Computed values

r²SCAN gives Ni4Be3Si3 (P3m1) a ρph(300 K) along the best-conducting direction (r2SCAN) of 6.51 μΩ-cm, a resistivity ratio of the least conductive to the most conductive direction at the r2SCAN level of 2.17, a phonon contribution to the resistivity at 77 K (Ziman formula, r2SCAN meta-GGA) of 0.57 μΩ-cm, a phonon-limited temperature coefficient of resistivity α (300 K) of 0.435 % per K, a Drude relaxation time at 300 K (r2SCAN) of 22.8 fs and a r2SCAN plasma frequency of 5.20 eV.

r²SCAN predicts that ThRh2B2C (I4/mmm, No. 139) has a ρph(300 K) along the best-conducting direction (r2SCAN) of 11.67 μΩ-cm, a resistivity ratio of the least conductive to the most conductive direction at the r2SCAN level of 1.23, a phonon contribution to the resistivity at 77 K (Ziman formula, r2SCAN meta-GGA) of 1.71 μΩ-cm, a phonon-limited (1/ρ)(dρ/dT) at T = 300 K from r2SCAN of 0.41 % per K, a Drude relaxation time at 300 K (r2SCAN) of 19.1 fs and a r2SCAN plasma frequency of 4.39 eV.

r²SCAN predicts that ordered Hf0.5Ti0.5Ru (P4/mmm, No. 123) has a ρph(300 K) along the best-conducting direction (r2SCAN) of 5.32 μΩ-cm, a resistivity ratio of the least conductive to the most conductive direction at the r2SCAN level of 1.03, a phonon contribution to the resistivity at 77 K (Ziman formula, r2SCAN meta-GGA) of 0.62 μΩ-cm, a phonon-limited (1/ρ)(dρ/dT) at T = 300 K from r2SCAN of 0.38 % per K, an electron mean free time in the Drude model at 300 K of 46.4 fs and a r2SCAN plasma frequency of 4.41 eV.

r²SCAN gives Ni2TiIn (Fm-3m, No. 225) a ρph(300 K) along the best-conducting direction (r2SCAN) of 55.48 μΩ-cm, a resistivity ratio of the least conductive to the most conductive direction at the r2SCAN level of 1, a phonon contribution to the resistivity at 77 K (Ziman formula, r2SCAN meta-GGA) of 11.17 μΩ-cm, a phonon-limited (1/ρ)(dρ/dT) at T = 300 K from r2SCAN of 0.35 % per K, a Drude relaxation time at 300 K (r2SCAN) of 5.7 fs and a r2SCAN plasma frequency of 3.93 eV.

r²SCAN gives LiRhPdGe (F-43m, No. 216) a ρph(300 K) along the best-conducting direction (r2SCAN) of 9.09 μΩ-cm, a resistivity ratio of the least conductive to the most conductive direction at the r2SCAN level of 1, a phonon-limited electrical resistivity at 77 K from the Ziman formula of 1.42 μΩ-cm, a phonon-limited (1/ρ)(dρ/dT) at T = 300 K from r2SCAN of 0.367 % per K, a Drude relaxation time at 300 K (r2SCAN) of 17.6 fs and a r2SCAN plasma frequency of 5.52 eV.

r²SCAN gives CaGa2 (P63/mmc) a ρph(300 K) along the best-conducting direction (r2SCAN) of 25.83 μΩ-cm, a resistivity ratio of the least conductive to the most conductive direction at the r2SCAN level of 2.12, a phonon contribution to the resistivity at 77 K (Ziman formula, r2SCAN meta-GGA) of 4.86 μΩ-cm, a phonon-limited (1/ρ)(dρ/dT) at T = 300 K from r2SCAN of 0.36 % per K, a Drude relaxation time at 300 K (r2SCAN) of 42.4 fs and a r2SCAN plasma frequency of 1.92 eV.

r²SCAN predicts that L12 hafnium trialuminide has a ρph(300 K) along the best-conducting direction (r2SCAN) of 8.19 μΩ-cm, a resistivity ratio of the least conductive to the most conductive direction at the r2SCAN level of 1, a phonon-limited electrical resistivity at 77 K from the Ziman formula of 0.99 μΩ-cm, a phonon-limited (1/ρ)(dρ/dT) at T = 300 K from r2SCAN of 0.385 % per K, a Drude relaxation time at 300 K (r2SCAN) of 11.2 fs and a r2SCAN plasma frequency of 7.31 eV.

r²SCAN predicts that LiNi2Sn2 (P-6m2, No. 187) has a ρph(300 K) along the best-conducting direction (r2SCAN) of 7.36 μΩ-cm, a resistivity ratio of the least conductive to the most conductive direction at the r2SCAN level of 2.7, a phonon contribution to the resistivity at 77 K (Ziman formula, r2SCAN meta-GGA) of 1.69 μΩ-cm, a phonon-limited (1/ρ)(dρ/dT) at T = 300 K from r2SCAN of 0.357 % per K, a Drude relaxation time at 300 K (r2SCAN) of 15.0 fs and a r2SCAN plasma frequency of 5.91 eV.

r²SCAN gives NiPtCuGa (P4/nmm, No. 129) a ρph(300 K) along the best-conducting direction (r2SCAN) of 4.43 μΩ-cm, a resistivity ratio of the least conductive to the most conductive direction at the r2SCAN level of 1.51, a phonon contribution to the resistivity at 77 K (Ziman formula, r2SCAN meta-GGA) of 1.00 μΩ-cm, a phonon-limited (1/ρ)(dρ/dT) at T = 300 K from r2SCAN of 0.355 % per K, a Drude relaxation time at 300 K (r2SCAN) of 28.0 fs and a r2SCAN plasma frequency of 5.53 eV.

r²SCAN gives LaSn2 (Cmmm) a ρph(300 K) along the best-conducting direction (r2SCAN) of 28.52 μΩ-cm, a resistivity ratio of the least conductive to the most conductive direction at the r2SCAN level of 1.98, a phonon contribution to the resistivity at 77 K (Ziman formula, r2SCAN meta-GGA) of 8.17 μΩ-cm, a phonon-limited (1/ρ)(dρ/dT) at T = 300 K from r2SCAN of 0.342 % per K, a Drude relaxation time at 300 K (r2SCAN) of 7.5 fs and a r2SCAN plasma frequency of 4.15 eV.

r²SCAN gives ScIr2In (Fm-3m, No. 225) a ρph(300 K) along the best-conducting direction (r2SCAN) of 7.54 μΩ-cm, a resistivity ratio of the least conductive to the most conductive direction at the r2SCAN level of 1, a phonon contribution to the resistivity at 77 K (Ziman formula, r2SCAN meta-GGA) of 1.35 μΩ-cm, a phonon-limited (1/ρ)(dρ/dT) at T = 300 K from r2SCAN of 0.36 % per K, an electron mean free time in the Drude model at 300 K of 88.6 fs and a r2SCAN plasma frequency of 2.71 eV.

r²SCAN predicts that LiPd2Zn (Fm-3m) has a ρph(300 K) along the best-conducting direction (r2SCAN) of 3.67 μΩ-cm, a resistivity ratio of the least conductive to the most conductive direction at the r2SCAN level of 1, a phonon contribution to the resistivity at 77 K (Ziman formula, r2SCAN meta-GGA) of 0.61 μΩ-cm, a phonon-limited (1/ρ)(dρ/dT) at T = 300 K from r2SCAN of 0.369 % per K, a Drude relaxation time at 300 K (r2SCAN) of 32.7 fs and a r2SCAN plasma frequency of 6.39 eV.

r²SCAN gives Li3Al2 (R-3m) a ρph(300 K) along the best-conducting direction (r2SCAN) of 9.79 μΩ-cm, a resistivity ratio of the least conductive to the most conductive direction at the r2SCAN level of 1.26, a phonon contribution to the resistivity at 77 K (Ziman formula, r2SCAN meta-GGA) of 1.03 μΩ-cm, a phonon-limited (1/ρ)(dρ/dT) at T = 300 K from r2SCAN of 0.405 % per K, a Drude relaxation time at 300 K (r2SCAN) of 16.3 fs and a r2SCAN plasma frequency of 5.35 eV.

r²SCAN gives CaTi2N3 (P-3m1) a ρph(300 K) along the best-conducting direction (r2SCAN) of 57.58 μΩ-cm, a resistivity ratio of the least conductive to the most conductive direction at the r2SCAN level of 2.19, a phonon contribution to the resistivity at 77 K (Ziman formula, r2SCAN meta-GGA) of 6.65 μΩ-cm, a phonon-limited (1/ρ)(dρ/dT) at T = 300 K from r2SCAN of 0.42 % per K, a Drude relaxation time at 300 K (r2SCAN) of 4.6 fs and a r2SCAN plasma frequency of 3.89 eV.

r²SCAN gives Ca2IrH6 (Fm-3m, No. 225) a ρph(300 K) along the best-conducting direction (r2SCAN) of 23.74 μΩ-cm.

r²SCAN gives ThRhSn (P-62m, No. 189) a ρph(300 K) along the best-conducting direction (r2SCAN) of 26.46 μΩ-cm, a resistivity ratio of the least conductive to the most conductive direction at the r2SCAN level of 2.73, a phonon contribution to the resistivity at 77 K (Ziman formula, r2SCAN meta-GGA) of 9.62 μΩ-cm, a phonon-limited (1/ρ)(dρ/dT) at T = 300 K from r2SCAN of 0.34 % per K, a Drude relaxation time at 300 K (r2SCAN) of 23.4 fs and a r2SCAN plasma frequency of 2.14 eV.

r²SCAN predicts that LaOs2Ge2 (I4/mmm, No. 139) has a ρph(300 K) along the best-conducting direction (r2SCAN) of 15.16 μΩ-cm, a resistivity ratio of the least conductive to the most conductive direction at the r2SCAN level of 2.34, a phonon contribution to the resistivity at 77 K (Ziman formula, r2SCAN meta-GGA) of 4.58 μΩ-cm, a phonon-limited (1/ρ)(dρ/dT) at T = 300 K from r2SCAN of 0.352 % per K, an electron mean free time in the Drude model at 300 K of 11.6 fs and a r2SCAN plasma frequency of 4.14 eV.

r²SCAN predicts that Lu2RhPd (Fm-3m, No. 225) has a ρph(300 K) along the best-conducting direction (r2SCAN) of 6.79 μΩ-cm, a resistivity ratio of the least conductive to the most conductive direction at the r2SCAN level of 1, a phonon contribution to the resistivity at 77 K (Ziman formula, r2SCAN meta-GGA) of 1.42 μΩ-cm, a phonon-limited (1/ρ)(dρ/dT) at T = 300 K from r2SCAN of 0.344 % per K, a Drude relaxation time at 300 K (r2SCAN) of 19.6 fs and a r2SCAN plasma frequency of 6.07 eV.

r²SCAN gives CaIn3 (Pm-3m, No. 221) a ρph(300 K) along the best-conducting direction (r2SCAN) of 11.66 μΩ-cm, a resistivity ratio of the least conductive to the most conductive direction at the r2SCAN level of 1, a phonon contribution to the resistivity at 77 K (Ziman formula, r2SCAN meta-GGA) of 2.50 μΩ-cm, a phonon-limited (1/ρ)(dρ/dT) at T = 300 K from r2SCAN of 0.34 % per K, a Drude relaxation time at 300 K (r2SCAN) of 7.8 fs and a r2SCAN plasma frequency of 7.35 eV.

r²SCAN predicts that SrPd2As2 (I4/mmm, No. 139) has a ρph(300 K) along the best-conducting direction (r2SCAN) of 19.15 μΩ-cm, a resistivity ratio of the least conductive to the most conductive direction at the r2SCAN level of 2.19, a phonon contribution to the resistivity at 77 K (Ziman formula, r2SCAN meta-GGA) of 6.41 μΩ-cm, a phonon-limited (1/ρ)(dρ/dT) at T = 300 K from r2SCAN of 0.344 % per K, a Drude relaxation time at 300 K (r2SCAN) of 7.0 fs and a r2SCAN plasma frequency of 4.84 eV.

r²SCAN predicts that PdBi (P6_3/mmc, No. 194) has a ρph(300 K) along the best-conducting direction (r2SCAN) of 10.39 μΩ-cm, a resistivity ratio of the least conductive to the most conductive direction at the r2SCAN level of 1.29, a phonon contribution to the resistivity at 77 K (Ziman formula, r2SCAN meta-GGA) of 2.48 μΩ-cm, a phonon-limited (1/ρ)(dρ/dT) at T = 300 K from r2SCAN of 0.34 % per K, a Drude relaxation time at 300 K (r2SCAN) of 8.8 fs and a r2SCAN plasma frequency of 7.05 eV.

r²SCAN gives SrMg2Ga2 (I4/mmm, No. 139) a ρph(300 K) along the best-conducting direction (r2SCAN) of 9.91 μΩ-cm, a resistivity ratio of the least conductive to the most conductive direction at the r2SCAN level of 1.87, a phonon contribution to the resistivity at 77 K (Ziman formula, r2SCAN meta-GGA) of 2.42 μΩ-cm, a phonon-limited (1/ρ)(dρ/dT) at T = 300 K from r2SCAN of 0.358 % per K, a Drude relaxation time at 300 K (r2SCAN) of 12.8 fs and a r2SCAN plasma frequency of 5.16 eV.

r²SCAN predicts that Ba2CuRhN2 (Pmmm, No. 47) has a ρph(300 K) along the best-conducting direction (r2SCAN) of 5.27 μΩ-cm, a resistivity ratio of the least conductive to the most conductive direction at the r2SCAN level of 33.47, a phonon contribution to the resistivity at 77 K (Ziman formula, r2SCAN meta-GGA) of 2.28 μΩ-cm, a phonon-limited (1/ρ)(dρ/dT) at T = 300 K from r2SCAN of 0.409 % per K, a Drude relaxation time at 300 K (r2SCAN) of 27.7 fs and a r2SCAN plasma frequency of 3.48 eV.

r²SCAN gives AcNiSi3 (I4mm, No. 107) a ρph(300 K) along the best-conducting direction (r2SCAN) of 10.48 μΩ-cm, a resistivity ratio of the least conductive to the most conductive direction at the r2SCAN level of 4.34, a phonon contribution to the resistivity at 77 K (Ziman formula, r2SCAN meta-GGA) of 1.57 μΩ-cm, a phonon-limited (1/ρ)(dρ/dT) at T = 300 K from r2SCAN of 0.393 % per K, a Drude relaxation time at 300 K (r2SCAN) of 15.9 fs and a r2SCAN plasma frequency of 4.67 eV.

r²SCAN gives NaVB4 (P6/mmm, No. 191) a ρph(300 K) along the best-conducting direction (r2SCAN) of 11.65 μΩ-cm, a resistivity ratio of the least conductive to the most conductive direction at the r2SCAN level of 6.37, a phonon contribution to the resistivity at 77 K (Ziman formula, r2SCAN meta-GGA) of 0.44 μΩ-cm, a phonon-limited temperature coefficient of resistivity α (300 K) of 0.56 % per K, a Drude relaxation time at 300 K (r2SCAN) of 67.6 fs and a r2SCAN plasma frequency of 2.11 eV.

r²SCAN gives LaPtPb (P-62m, No. 189) a ρph(300 K) along the best-conducting direction (r2SCAN) of 45.58 μΩ-cm, a resistivity ratio of the least conductive to the most conductive direction at the r2SCAN level of 2.33, a phonon contribution to the resistivity at 77 K (Ziman formula, r2SCAN meta-GGA) of 16.25 μΩ-cm, a phonon-limited (1/ρ)(dρ/dT) at T = 300 K from r2SCAN of 0.34 % per K, an electron mean free time in the Drude model at 300 K of 13.1 fs and a r2SCAN plasma frequency of 2.25 eV.

r²SCAN gives Ni2ZnAl (Fm-3m) a ρph(300 K) along the best-conducting direction (r2SCAN) of 6.19 μΩ-cm, a resistivity ratio of the least conductive to the most conductive direction at the r2SCAN level of 1, a phonon-limited electrical resistivity at 77 K from the Ziman formula of 1.01 μΩ-cm, a phonon-limited (1/ρ)(dρ/dT) at T = 300 K from r2SCAN of 0.36 % per K, a Drude relaxation time at 300 K (r2SCAN) of 15.3 fs and a r2SCAN plasma frequency of 7.19 eV.

r²SCAN predicts that Zr6CoAs2 (P-62m, No. 189) has a ρph(300 K) along the best-conducting direction (r2SCAN) of 31.42 μΩ-cm.

r²SCAN predicts that Li2MgPb (Fm-3m, No. 225) has a ρph(300 K) along the best-conducting direction (r2SCAN) of 19.42 μΩ-cm, a resistivity ratio of the least conductive to the most conductive direction at the r2SCAN level of 1, a phonon contribution to the resistivity at 77 K (Ziman formula, r2SCAN meta-GGA) of 3.81 μΩ-cm, a phonon-limited (1/ρ)(dρ/dT) at T = 300 K from r2SCAN of 0.36 % per K, a Drude relaxation time at 300 K (r2SCAN) of 10.3 fs and a r2SCAN plasma frequency of 4.95 eV.

r²SCAN predicts that LaCo2NiB2 (Cmmm, No. 65) has a ρph(300 K) along the best-conducting direction (r2SCAN) of 9.52 μΩ-cm, a resistivity ratio of the least conductive to the most conductive direction at the r2SCAN level of 3.63, a phonon contribution to the resistivity at 77 K (Ziman formula, r2SCAN meta-GGA) of 2.41 μΩ-cm, a phonon-limited (1/ρ)(dρ/dT) at T = 300 K from r2SCAN of 0.39 % per K, a Drude relaxation time at 300 K (r2SCAN) of 16.6 fs and a r2SCAN plasma frequency of 4.16 eV.

r²SCAN predicts that InBi (indium monobismuthide) (P4/nmm, No. 129) has a ρph(300 K) along the best-conducting direction (r2SCAN) of 40.65 μΩ-cm, a resistivity ratio of the least conductive to the most conductive direction at the r2SCAN level of 1.85, a phonon contribution to the resistivity at 77 K (Ziman formula, r2SCAN meta-GGA) of 11.15 μΩ-cm, a phonon-limited (1/ρ)(dρ/dT) at T = 300 K from r2SCAN of 0.338 % per K, a Drude relaxation time at 300 K (r2SCAN) of 9.5 fs and a r2SCAN plasma frequency of 3.28 eV.

r²SCAN predicts that Ta3CAs2 (P6_3/mmc, No. 194) has a ρph(300 K) along the best-conducting direction (r2SCAN) of 22.39 μΩ-cm, a resistivity ratio of the least conductive to the most conductive direction at the r2SCAN level of 1.06, a phonon contribution to the resistivity at 77 K (Ziman formula, r2SCAN meta-GGA) of 3.32 μΩ-cm, a phonon-limited (1/ρ)(dρ/dT) at T = 300 K from r2SCAN of 0.383 % per K, a Drude relaxation time at 300 K (r2SCAN) of 15.8 fs and a r2SCAN plasma frequency of 3.68 eV.